First-principles data

With r2SCAN meta-GGA, we obtain for Rb2TeBrCl5 [I4mm, No. 107] (remark: doubtful: the cell and its end members may not have kept one structure) a mixing energy relative to Rb2TeCl6 and Rb2TeBr6 in the Fm-3m structure of 3.102 meV per atom. Calculations on Rb2TeBr3Cl3 [Fmm2, No. 42] with DFT-LDA (remark: doubtful: the cell and its end members may not have kept one structure) yield a mixing energy relative to Rb2TeCl6 and Rb2TeBr6 in the Fm-3m structure of 5.140 meV per atom.